Simulation summary

[DFT-r2SCAN] monoclinic Y6As5Bi (space group C2/m, monoclinic): average distance from As to its 6 nearest neighbors = 2.936 Å
[DFT-HSE06] monoclinic Y3Ca3As2PS3 (space group Cm, monoclinic): average distance from As to its 6 nearest neighbors = 2.874 Å, average distance from P to its 6 nearest neighbors = 2.836 Å
[DFT-r2SCAN] La8As3PSe4 (space group C2): average distance from As to its 6 nearest neighbors = 3.046 Å, average distance from P to its 6 nearest neighbors = 2.998 Å
[DFT-r2SCAN] Y2Sc6Sb7As (space group Imm2): average distance from As to its 6 nearest neighbors = 2.882 Å
[DFT-r2SCAN] monoclinic CrMoAsP3 (space group Cm, monoclinic): average distance from As to its 6 nearest neighbors = 2.477 Å, average distance from P to its 6 nearest neighbors = 2.513 Å
[DFT-PBEsol] monoclinic ordered AlAs0.3P0.5Sb0.2 (space group Pm, monoclinic): average distance from As to its 6 nearest neighbors = 2.584 Å, average distance from P to its 6 nearest neighbors = 2.540 Å
[DFT-r2SCAN] monoclinic Sc6As2PSb3 (space group C2/m, monoclinic): average distance from As to its 6 nearest neighbors = 2.752 Å, average distance from P to its 6 nearest neighbors = 2.706 Å